Calculated properties

[r²SCAN] Nb3 O6 Ti1 (space group R-3), temperature: 300, carriers: holes, doping: 19: μ_h (AMSET, 300 K, second-best axis) = 16 cm2/V·s, fraction of hole scattering due to polar phonons in the pure crystal at 300 K = 86 %, 1/τ_POP (holes, pure crystal, 300 K) = 38.7 per ps, μ_p from AMSET at 300 K and 10¹⁹ holes/cm³ = 10 cm2/V·s, AMSET-predicted p-type electrical conductivity at a carrier density of 10¹⁹ cm⁻³ and T = 300 K = 16 S/cm, AMSET best-axis power factor S²σ at optimal hole doping at 300 K = 23.9 μW/(cm K²)
[r²SCAN] sulvanite copper niobium sulfide, temperature: 300, carriers: holes, doping: 19: μ_h (AMSET, 300 K, second-best axis) = 220 cm2/V·s, fraction of hole scattering due to polar phonons in the pure crystal at 300 K = 86 %, 1/τ_POP (holes, pure crystal, 300 K) = 6.3 per ps, μ_p from AMSET at 300 K and 10¹⁹ holes/cm³ = 45 cm2/V·s, AMSET-predicted p-type electrical conductivity at a carrier density of 10¹⁹ cm⁻³ and T = 300 K = 72 S/cm, AMSET best-axis power factor S²σ at optimal hole doping at 300 K = 22.0 μW/(cm K²)